[ωB97X-D3(BJ)] gaseous SiH2(OSiH3)⁺, singlet, cation of: dihydrido(siloxo)silicon: q_Hirshfeld(central Si) = 0.86 e, Hirshfeld charge on each terminal H atom bonded to the central Si = 0.02 e, Hirshfeld charge on the siloxo ligand = 0.10 e
[ωB97X-D3(BJ)] gaseous SiH(OSiH3), name: hydrido(siloxo)silicon: q_Hirshfeld(central Si) = 0.28 e, Hirshfeld partial charge on the terminal hydrogen bound to the central silicon = -0.12 e, Hirshfeld charge on the siloxo ligand = -0.17 e
[ωB97X-D3(BJ)] gaseous SiH2(NSi2H6)⁻, singlet, anion of: (disilylamido)dihydridosilicon: q_Hirshfeld(central Si) = -0.17 e, Hirshfeld charge on each terminal H atom bonded to the central Si = -0.15 e, Hirshfeld charge on the disilylamido ligand = -0.54 e
[ωB97X-D3(BJ)] gaseous SiH2(OSiH3)⁻, singlet, anion of: dihydrido(siloxo)silicon: q_Hirshfeld(central Si) = -0.23 e, Hirshfeld charge on each terminal H atom bonded to the central Si = -0.16 e, Hirshfeld charge on the siloxo ligand = -0.45 e